Fr3CsH4O4 (P1)
functional: HSE06
G_VRH: 4.81 GPa
E_Hill: 12.32 GPa
excess enthalpy over a mechanical mixture of Cmc21 FrHO and Cmc21 CsHO: 0.825 meV per atom
Poisson's ratio (Hill): 0.279
longitudinal sound velocity v_l (polycrystalline): 1.639 km/s
transverse wave speed c_T in a polycrystalline solid: 0.907 km/s

K3InBr4 (I4/mmm)
functional: LDA
G_VRH: 10.12 GPa
E_Hill: 26.68 GPa
single-crystal elastic constant C11: 59.58 GPa
single-crystal elastic constant C12: 6.73 GPa
single-crystal elastic constant C13: 7.07 GPa
single-crystal elastic constant C33: 59.15 GPa

Rh2InP (Pmmn)
functional: PET-OMAD-S (machine-learned potential)
G_VRH: 58.84 GPa
E_Hill: 156.4 GPa
Poisson's ratio (Hill): 0.329
longitudinal sound velocity v_l (polycrystalline): 5.040 km/s
transverse wave speed c_T in a polycrystalline solid: 2.542 km/s
Debye temperature derived from elastic moduli: 336.6 K

SrCa2As2P (Amm2)
functional: MACE-MPA-0 (machine-learned potential)
G_VRH: 28.13 GPa
E_Hill: 70.37 GPa
maximum phonon frequency at Γ (simulation cell): 301.9 cm^-1
excess enthalpy over a mechanical mixture of P-62m Ca3As2P and P-62m Sr3As2P: 8.081 meV per atom
Poisson's ratio (Hill): 0.251
longitudinal sound velocity v_l (polycrystalline): 4.872 km/s

KNaBeGeCl6 (R3)
functional: MACE-MPA-0 (machine-learned potential)
G_VRH: 4.66 GPa
E_Hill: 12.44 GPa
single-crystal elastic constant C11: 21.39 GPa
single-crystal elastic constant C12: 10.76 GPa
single-crystal elastic constant C13: 9.35 GPa
single-crystal elastic constant C33: 14.46 GPa

Cu3Ga8Ge4 (C2)
functional: PET-OMat-S (machine-learned potential)
G_VRH: 19.59 GPa
E_Hill: 53.04 GPa
maximum phonon frequency at Γ (simulation cell): 204.3 cm^-1
excess enthalpy over a mechanical mixture of P3121 CuGe4 and P3121 CuGa4: -19.07 meV per atom
Poisson's ratio (Hill): 0.354
longitudinal sound velocity v_l (polycrystalline): 3.652 km/s

Bi2Sb2S3Se3 (Pmc2_1)
functional: SevenNet-0+D3(BJ) (machine-learned potential)
G_VRH: 17.49 GPa
E_Hill: 44.43 GPa
Poisson's ratio (Hill): 0.270

Ta3W4 (I4/mmm)
functional: EAM (force field)
G_VRH: 110.7 GPa
E_Hill: 289.7 GPa
single-crystal elastic constant C11: 373.1 GPa
single-crystal elastic constant C12: 188.6 GPa
single-crystal elastic constant C13: 191.4 GPa
single-crystal elastic constant C33: 375.7 GPa

La2Cu2Ga (Immm)
functional: MACE-MPA-0 (machine-learned potential)
remark: doubtful: it relaxed to a cell whose proportions differ from the given one's by over 8%
G_VRH: 16.35 GPa
E_Hill: 44.35 GPa
Poisson's ratio (Hill): 0.356
longitudinal sound velocity v_l (polycrystalline): 3.221 km/s
transverse wave speed c_T in a polycrystalline solid: 1.522 km/s
Debye temperature derived from elastic moduli: 181.0 K

Ba2CaRuFe2O9 (P-3m1)
functional: SevenNet-0 (machine-learned potential)
G_VRH: 40.43 GPa
E_Hill: 109.1 GPa
single-crystal elastic constant C11: 205.3 GPa
single-crystal elastic constant C12: 83.84 GPa
single-crystal elastic constant C13: 74.01 GPa
single-crystal elastic constant C33: 215.9 GPa

Sc2VAsO8 (I-4m2)
functional: PBEsol
G_VRH: 59.74 GPa
E_Hill: 159.2 GPa
maximum phonon frequency at Γ (simulation cell): 919.2 cm^-1
excess enthalpy over a mechanical mixture of I41/amd ScVO4 and I41/amd ScAsO4: 1.267 meV per atom
Poisson's ratio (Hill): 0.333
longitudinal sound velocity v_l (polycrystalline): 7.629 km/s

Hf2V2C3 (C2/m)
functional: SevenNet-l3i5 (machine-learned potential)
G_VRH: 101.5 GPa
E_Hill: 262.4 GPa
Poisson's ratio (Hill): 0.292
longitudinal sound velocity v_l (polycrystalline): 5.978 km/s
transverse wave speed c_T in a polycrystalline solid: 3.239 km/s
Debye temperature derived from elastic moduli: 468.3 K

Ti8Co6PdPt (P2/m)
functional: MACE-MPA-0 (machine-learned potential)
G_VRH: 17.32 GPa
E_Hill: 50.13 GPa
maximum phonon frequency at Γ (simulation cell): 299.0 cm^-1
Poisson's ratio (Hill): 0.447
longitudinal sound velocity v_l (polycrystalline): 4.846 km/s
transverse wave speed c_T in a polycrystalline solid: 1.500 km/s

Mn3Co2Te6 (R-3)
functional: r2SCAN
remark: doubtful
G_VRH: 25.83 GPa
E_Hill: 67.67 GPa
single-crystal elastic constant C11: 100.4 GPa
single-crystal elastic constant C12: 41.41 GPa
single-crystal elastic constant C13: 45.74 GPa
single-crystal elastic constant C33: 72.22 GPa

Rb2LiAs (Cmcm)
functional: PBEsol
G_VRH: 7.61 GPa
E_Hill: 19.72 GPa
Poisson's ratio (Hill): 0.295
longitudinal sound velocity v_l (polycrystalline): 2.870 km/s
transverse wave speed c_T in a polycrystalline solid: 1.547 km/s

GeSbSe3 (R-3)
functional: PET-OMat-S+D3(BJ) (machine-learned potential)
G_VRH: 15.72 GPa
E_Hill: 40.18 GPa
single-crystal elastic constant C11: 69.85 GPa
single-crystal elastic constant C12: 22.82 GPa
single-crystal elastic constant C13: 16.31 GPa
single-crystal elastic constant C33: 36.55 GPa

Rb4I3BrF4 (Amm2)
functional: SevenNet-l3i5 (machine-learned potential)
G_VRH: 4.96 GPa
E_Hill: 13.53 GPa
maximum phonon frequency at Γ (simulation cell): 255.9 cm^-1
excess enthalpy over a mechanical mixture of I4/mmm RbIF and I4/mmm RbBrF: -4.943 meV per atom
Poisson's ratio (Hill): 0.364
longitudinal sound velocity v_l (polycrystalline): 2.420 km/s

InAlBP3 (P3m1)
functional: PET-OMAD-S (machine-learned potential)
G_VRH: 31.71 GPa
E_Hill: 84.59 GPa
single-crystal elastic constant C11: 122.2 GPa
single-crystal elastic constant C12: 52.59 GPa
single-crystal elastic constant C13: 57.24 GPa
single-crystal elastic constant C33: 207.6 GPa

Ir3Ni (P4/mmm)
functional: PET-OMat-S (machine-learned potential)
G_VRH: 168.7 GPa
E_Hill: 424.7 GPa
single-crystal elastic constant C11: 547.4 GPa
single-crystal elastic constant C12: 155.1 GPa
single-crystal elastic constant C13: 212.0 GPa
single-crystal elastic constant C33: 403.0 GPa

Sc2Ni2Si (Immm)
functional: PET-OMat-S (machine-learned potential)
G_VRH: 44.74 GPa
E_Hill: 119.1 GPa
Poisson's ratio (Hill): 0.332
longitudinal sound velocity v_l (polycrystalline): 5.934 km/s
transverse wave speed c_T in a polycrystalline solid: 2.979 km/s
Debye temperature derived from elastic moduli: 398.9 K

Ba2BiNbO6 (C2/m)
functional: MACE-MPA-0 (machine-learned potential)
G_VRH: 29.43 GPa
E_Hill: 81.91 GPa
Poisson's ratio (Hill): 0.392
longitudinal sound velocity v_l (polycrystalline): 4.926 km/s
transverse wave speed c_T in a polycrystalline solid: 2.080 km/s
Debye temperature derived from elastic moduli: 275.5 K

MgHgTe2 (Pmn21)
functional: r2SCAN
G_VRH: 13.59 GPa
E_Hill: 36.50 GPa
Poisson's ratio (Hill): 0.343
longitudinal sound velocity v_l (polycrystalline): 3.141 km/s
transverse wave speed c_T in a polycrystalline solid: 1.537 km/s
Debye temperature derived from elastic moduli: 157.7 K

PbTi2SnO6 (Amm2)
functional: r2SCAN
G_VRH: 44.00 GPa
E_Hill: 110.4 GPa
Poisson's ratio (Hill): 0.255
longitudinal sound velocity v_l (polycrystalline): 4.563 km/s
transverse wave speed c_T in a polycrystalline solid: 2.617 km/s
Debye temperature derived from elastic moduli: 364.6 K

Sc2HfZr2Co2 (P1)
functional: PET-OMat-S (machine-learned potential)
G_VRH: 30.98 GPa
E_Hill: 83.11 GPa
maximum phonon frequency at Γ (simulation cell): 202.3 cm^-1
excess enthalpy over a mechanical mixture of C2/m Sc2Zr3Co2 and C2/m Sc2Hf3Co2: 1.581 meV per atom
Poisson's ratio (Hill): 0.342
longitudinal sound velocity v_l (polycrystalline): 4.313 km/s

CsRbBrI (P4/mmm)
functional: SevenNet-0 (machine-learned potential)
G_VRH: 2.77 GPa
E_Hill: 7.68 GPa
single-crystal elastic constant C11: 15.29 GPa
single-crystal elastic constant C12: 14.01 GPa
single-crystal elastic constant C13: 4.52 GPa
single-crystal elastic constant C33: 25.52 GPa

YSc2Hf3C3N3 (Cm)
functional: PET-OMAD-S (machine-learned potential)
G_VRH: 153.4 GPa
E_Hill: 367.0 GPa
maximum phonon frequency at Γ (simulation cell): 669.6 cm^-1
excess enthalpy over a mechanical mixture of C2/m YSc2Hf3N6 and C2/m YSc2Hf3C6: -94.56 meV per atom
Poisson's ratio (Hill): 0.196
longitudinal sound velocity v_l (polycrystalline): 6.752 km/s

Hf5ZrZn2O2 (Amm2)
functional: MACE-MPA-0 (machine-learned potential)
G_VRH: 66.23 GPa
E_Hill: 175.0 GPa
maximum phonon frequency at Γ (simulation cell): 366.5 cm^-1
excess enthalpy over a mechanical mixture of Cmcm Zr3ZnO and Cmcm Hf3ZnO: -8.035 meV per atom
Poisson's ratio (Hill): 0.321
longitudinal sound velocity v_l (polycrystalline): 4.657 km/s

SnGe2Si2 (C2/m)
functional: MACE-MPA-0 (machine-learned potential)
G_VRH: 32.20 GPa
E_Hill: 83.23 GPa
Poisson's ratio (Hill): 0.292
Vickers hardness predicted by an empirical model: 4.862 GPa
longitudinal sound velocity v_l (polycrystalline): 4.997 km/s
transverse wave speed c_T in a polycrystalline solid: 2.707 km/s

Y3Au2Al7 (R-3m)
functional: MACE-MPA-0 (machine-learned potential)
G_VRH: 46.21 GPa
E_Hill: 118.1 GPa
single-crystal elastic constant C11: 144.8 GPa
single-crystal elastic constant C12: 52.22 GPa
single-crystal elastic constant C13: 60.66 GPa
single-crystal elastic constant C33: 162.7 GPa

CdHgZn3Te5 (R3m)
functional: Stillinger-Weber (force field)
G_VRH: 19.35 GPa
E_Hill: 51.31 GPa
single-crystal elastic constant C11: 82.16 GPa
single-crystal elastic constant C12: 37.93 GPa
single-crystal elastic constant C13: 32.55 GPa
single-crystal elastic constant C33: 73.67 GPa

Hf2PdCu2 (P4/mbm)
functional: SevenNet-l3i5 (machine-learned potential)
remark: doubtful: it relaxed to a cell whose proportions differ from the given one's by over 8%
G_VRH: 38.50 GPa
E_Hill: 106.9 GPa
single-crystal elastic constant C11: 202.6 GPa
single-crystal elastic constant C12: 143.5 GPa
single-crystal elastic constant C13: 142.7 GPa
single-crystal elastic constant C33: 179.6 GPa

Ni6ZnGa8 (R-3)
functional: MACE-MPA-0 (machine-learned potential)
G_VRH: 62.25 GPa
E_Hill: 159.4 GPa
single-crystal elastic constant C11: 194.0 GPa
single-crystal elastic constant C12: 78.66 GPa
single-crystal elastic constant C13: 69.63 GPa
single-crystal elastic constant C33: 272.4 GPa